Computed values

| formula | symmetry | method | result |
|---|---|---|---|
| SrSeF | Immm | r²SCAN | plasma frequency 0.83 eV; rms Fermi velocity 2.80 ×10⁵ m/s; resistivity times mean free path 249 ×10⁻¹⁶ Ω m²; lowest plasma frequency 0.06 eV; highest plasma frequency 1.37 eV; resistivity times mean free path along best axis 101 ×10⁻¹⁶ Ω m² |
| Hg3(SO4)2(OH)2·H2O | C2/c | r2SCAN+rVV10 | bulk modulus 50 GPa |